Simulation summary

1. (010)-cut slab of θ-Al2O3 (C2/m) with 12 cationic layers and vacuum on both sides, hkl relative to a 11.8 Å × 2.9 Å × 5.6 Å cell, unpassivated: r2SCAN on r2SCAN+rVV10 geometries (remark: not checked against measurements) surface energy (mean of both faces) 1.91 J/m2, energy relative to the bulk α (corundum, R-3c) phase 372.5 meV per cation, magnitude of the difference between its faces' vacuum levels 0.00 eV
2. unsupported (101) slab of rutile GeO2 (space group P42/mnm) containing 6 cation layers, 2×1 surface cell, 46 Å², top and bottom faces each with 2 substitutions of 2 F for one O: r2SCAN+rVV10 (remark: not checked against measurements) surface energy (mean of both faces, relative to the crystal and free HF and H2O at 0 K) 0.81 J/m2, energy relative to the bulk rutile (P42/mnm) phase and free HF and H2O at 0 K 195.1 meV per cation, energy change from the bare film (per O replaced by 2 F, taking up HF and giving off H2O, negative if favorable) -1.814 eV, magnitude of the difference between its faces' vacuum levels 0.00 eV, change in ionisation energy from the bare film (from the bulk band edge, mean of both faces) 1.37 eV
3. Co (cobalt metal) (Fm-3m, no. 225), (354) slab, vicinal to (111), no surface reconstruction: DFT-PBEsol (remark: not checked against measurements) surface energy 2.77 J/m2; vs lab value: Co (Fm-3m): mean surface energy 2.282 J/m² (high temperature, near melting point)
4. vacuum-separated Hf0.5Zr0.5O2 (110) slab containing 8 cation layers and constructed from the monoclinic structure (space group P21/c), alternating Hf/Zr layers, coverage of 3 HF per 38 Å² surface cell on each side: r2SCAN on r2SCAN+rVV10 geometries (remark: not checked against measurements) surface energy (mean of both faces, relative to the crystal and free HF at 0 K) -0.97 J/m2, energy relative to the bulk monoclinic (P21/c) phase and free HF at 0 K -289.5 meV per cation, energy of the crystal that it was cut from relative to the bulk monoclinic (P21/c) phase 0.3 meV per cation, energy change from the bare film (per HF taken up, negative if favorable) -2.025 eV
5. 7-cation-layer α-Ga2O3(10-10) slab (corundum, R-3c) in vacuum, hkl relative to a 5.0 Å × 5.0 Å × 13.4 Å cell, unpassivated: one-shot HSE06 on r2SCAN+rVV10 orbitals and geometries (remark: not checked against measurements; it may have no barrier to the lower form; only metastable) surface energy (mean of both faces) 1.54 J/m2, energy relative to the bulk β (C2/m) phase 532.3 meV per cation
6. a free-standing (111) film of 5 cation layers cut from cubic (fluorite, Fm-3m) CeO2, with 2 × (O added as a peroxide) on each face per 51 Å² cell: r2SCAN+rVV10 (remark: not checked against measurements) surface energy (mean of both faces, relative to the crystal and free O2 at 0 K) 1.24 J/m2, energy relative to the bulk cubic (fluorite, Fm-3m) phase and free O2 at 0 K 395.3 meV per cation, energy change from the bare film (per O added as a peroxide, taking up O2, negative if favorable) 0.297 eV, magnitude of the difference between its faces' vacuum levels 0.00 eV, change in ionisation energy from the bare film (from the bulk band edge, mean of both faces) 0.80 eV
7. W (wolfram) (Im-3m, no. 229), (701) slab, vicinal to (100), no surface reconstruction: r2SCAN+rVV10 on rescaled PBEsol geometries (remark: not checked against measurements) surface energy 4.65 J/m2; vs lab value: W (Im-3m): mean surface energy 2.9 J/m² (crystal-vapour)
8. freestanding (100)-oriented ZrO2 thin film 6 cation layers thick, cut from the ferroelectric orthorhombic Pca2_1 phase, bulk polarization along c, pristine surfaces: r2SCAN+rVV10 (remark: not checked against measurements; it may have no barrier to the lower form; only metastable) surface energy (mean of both faces) 1.77 J/m2, energy relative to the bulk monoclinic (P21/c) phase 507.6 meV per cation, energy above the lowest structure found for this film 9 meV per cation, magnitude of the difference between its faces' vacuum levels 0.00 eV
9. a free-standing (001) film of 6 cation layers cut from polar orthorhombic (Pca21) HfO2, polar axis c, 1×2 cell, with 1 × (O²⁻ added on the positive face and O²⁻ taken off on the negative face) per 52 Å² cell: HSE06 on r2SCAN+rVV10 geometries (remark: not checked against measurements; it may have no barrier to the lower form; only metastable) surface energy (mean of both faces) 1.87 J/m2, energy relative to the bulk monoclinic (P21/c) phase 581.8 meV per cation, vacuum level at the polarization's positive face minus that at its negative face -0.49 eV
10. MoSi2 (moly disilicide), (3 3 -2) face, C11b-type, unreconstructed (110)-vicinal step, edge termination ranked 3rd in PBEsol energy at mid-range chemical potentials (halfway between the pure-element limits), lowest-coordinated site Mo with CN = 5, −1 Si per step period vs. crystal plus terraces: RPBE on rescaled PBEsol geometries (remark: not checked against measurements) surface energy (chemical potentials midway between the pure elements' limits) 2.33 J/m2
11. free-standing 6-cation-layer (01-11) slab of hexagonal P-3m1 La2O3, indexed on a 3.9 × 3.9 × 6.1 Å cell, 2×1 supercell, 2 extra O per face bound as peroxide, per 55 Å² cell: one-shot HSE06 on r2SCAN+rVV10 orbitals and geometries (remark: not checked against measurements) surface energy (mean of both faces, relative to the crystal and free O2 at 0 K) 0.51 J/m2, energy relative to the bulk hexagonal (P-3m1) phase and free O2 at 0 K 145.1 meV per cation, energy change from the bare film (per O added as a peroxide, taking up O2, negative if favorable) -0.280 eV, change in ionisation energy from the bare film (from the bulk band edge, mean of both faces) 0.94 eV
12. unsupported (0001) nanosheet of 7 cation layers taken from the wurtzite polymorph of GaN (P6_3mc), 2×2 surface unit cell (35 Å²) with 3 each of OH⁻ and H⁺ adsorbed on the positive and negative sides, respectively: r2SCAN on r2SCAN+rVV10 geometries (remark: not checked against measurements) surface energy (mean of both faces, relative to the crystal and free H2O at 0 K) 0.19 J/m2, energy relative to the bulk wurtzite (P63mc) phase and free H2O at 0 K 29.6 meV per cation, energy change from the bare film (per pair of charges put on the faces, taking up H2O, negative if favorable) -4.584 eV